La5Si3N (I4/mcm) by r2SCAN → magnetization 0.086 T, spin polarisation at the Fermi level 52 %
Np(HF2)F4 (C2/m) by r²SCAN+rVV10 → average Bader volume per Np atom 15.1 Å³, average Bader volume per H atom 0.8 Å³, average Bader volume per F atom 15.0 Å³
CaNi4Ir intermetallic (Cmmm) by r2SCAN → magnetization 0.34 T, spin polarisation at the Fermi level -42 %
TiNbCP (P63mc) by r2SCAN → average Bader volume per Ti atom 8.7 Å³, average Bader volume per Nb atom 12.0 Å³, average Bader volume per C atom 12.7 Å³, average Bader volume per P atom 18.9 Å³
Sr9Ni7O21 (strontium nickel oxide) (P1) by r²SCAN+U shifted to the HSE06 gap → static index of refraction (electronic only) 2.26, high-frequency dielectric constant 5.10, real part of the complex refractive index at 589 nm 2.43, long-wavelength birefringence 0.183, optical birefringence at 589 nm 0.246, direct optical absorption onset E_onset at 1 μm⁻¹ 2.66 eV
BaReN3 (barium rhenium nitride) (C2/c) by r²SCAN shifted to the HSE06 gap → static index of refraction (electronic only) 2.43, high-frequency dielectric constant 5.90, real part of the complex refractive index at 589 nm 2.62, long-wavelength birefringence 0.166, optical birefringence at 589 nm 0.214, constringence 8.0
Ag3Ga3SiSe8 (P-4) by r²SCAN+rVV10 → density-of-states mass of conduction electrons 0.16 m0, conduction-band effective DOS at 300 K 1.6e+18 per cm³, energy separation to the next conduction band 1.10 eV, effective hole mass 1.3 m0, density-of-states mass md* for holes 4.9 m0, effective density of states in the valence band at 300 K 2.7e+20 per cm³
D019 Mn3Ge by r2SCAN → PDOS(EF) of manganese 3d orbitals per eV per atom of Mn 0.63, PDOS(EF) of germanium 4s orbitals per eV per atom of Ge 0.021, PDOS(EF) of germanium 4p orbitals per eV per atom of Ge 0.20